| compound | case | functional | remark | binding energy Eb of the hafnium 4f7/2 level with respect to the vacuum level of the surface without adsorbates (calibrated to one measured line) [eV] |
|---|---|---|---|---|
| clean m-HfO2(001) | surface Hf atom (bonded to 5 O, and to Cl of the adsorbate; 0.6 Å below the adsorbate-free surface's top heavy atom) beside intact adsorbed ZrCl4, coverage 0.95 per nm² | PBEsol ΔSCF on r2SCAN+rVV10 geometries | its lab check passed, but had no case like this; the surface is metastable, as it has a lower form; partly dissociated, with a bond stretched by over 18%; its calibration, in a metal, may not carry over; a bond of the surface opens; less sure for a transition metal in a compound | 21.97 |